GFN1-xTB (tight binding) predicts that AlGa3P4 [Amm2] has an alloy formation enthalpy from the P42/mnm parent compounds AlP and GaP of -31.27 meV per atom.